Simulation summary

r2SCAN predicts that a substitutional Rh impurity (Rh_Ge) in Ge (germanium) (charge state -1) (remark: rough, as its electronic state depends on the k-points) has a distance from Rh to Ge (the nearest Ge) of 2.34 Å, a stretching force constant between Rh and Ge (the nearest Ge) of 10.0 eV/Å², a distance from Rh to Ge (the 2nd to 3rd nearest Ge) of 2.35 Å, a stretching force constant between Rh and Ge (the 2nd to 3rd nearest Ge) of 8.9 eV/Å², a distance from Rh to Ge (the 4th nearest Ge) of 2.37 Å and a stretching force constant between Rh and Ge (the 4th nearest Ge) of 9.3 eV/Å².